Computed values

We ran PBEsol ΔSCF on r²SCAN+rVV10 geometries on a surface Hf atom (bonded to 5 O, and to 2 F of the adsorbate; 0.4 Å below the adsorbate-free surface's top heavy atom) beside reacted XeF2 (split into Xe (on Hf) and 2 × F (on Hf)) on clean m-HfO<sub>2</sub>(-111) (θ = 0.76 nm⁻²) (remark: its lab check passed, but had no case like this; its calibration, in a metal, may not carry over; other products may be lower; less sure for a transition metal in a compound) and found that its core-level Hf 4f7/2 binding energy (from the vacuum level of the adsorbate-free surface, calibrated to one measured line) is 21.28 eV.